Simulation summary

At the HSE06 level, Cu(i)[0] in AgTlS in Pnma, No. 62 (24 atoms per supercell, pure elements as reference) (remark: doubtful: it includes the strain energy of another functional's geometry) shows a defect formation enthalpy ΔH_f of 1.13 eV.

At the LDA level, BiSbV2O8 in I-4 (remark: doubtful: the cell and its end members may not have kept one structure) shows a BiVO4–SbVO4 mixing energy (I41/a endmembers as reference) of 2.908 meV atom⁻¹.

According to SCAN+rVV10, Ni(Al)[0] (next to 2 Al, 8 Cu and 2 Ti) in TiNiCu4Al2 in Pmmm, No. 47 (32 atoms per supercell, pure elements as reference) (remark: doubtful: it includes the strain energy of another functional's geometry) has a defect formation enthalpy ΔH_f of 0.18 eV.

According to PBEsol, V(Cr)[0] (next to 3 Cr, 5 Mo and 6 W) in WMoCr in P3m1, No. 156 (36 atoms per supercell, pure elements as reference) has a defect formation enthalpy ΔH_f of 2.91 eV.